First-principles data

formula; space group; case; functional; mean strain normal to the load axis [%]
InAl4P5; R3m; +0.5% uniaxial strain along [0001]; DFT-PBEsol; -0.111
ordered In₀.₆Ga₀.₄P₀.₈As₀.₂; R3m; +0.75% [0001] uniaxial strain; DFT-PBE; -0.150
C₆Si₅V; P4̄m2; +2.25% [001] uniaxial strain; DFT-PBEsol; -0.620
hexagonal Ge₂Sb₂Te₅; P3̄m1; +1% [11̄00] uniaxial strain; rev-vdW-DF2; -0.292